Computed values

At the PET-MAD, harmonic (on a structure that the potential relaxed and DFT didn't) level, Br5ClGe (P1, No. 1) (element: Cl) shows a lowest optical phonon at Γ (negative if imaginary) by a learned potential of 19 cm⁻¹, a highest phonon at Γ without the LO shift by a learned potential of 400 cm⁻¹, a lowest phonon among the waves that double the cell (negative if imaginary) by a learned potential of 11 cm⁻¹, a most imaginary phonon (negative, or 0 if there is none) by a learned potential of 0 cm⁻¹, a top of the phonon spectrum by a learned potential of 404 cm⁻¹ and a mean phonon frequency by a learned potential of 118 cm⁻¹.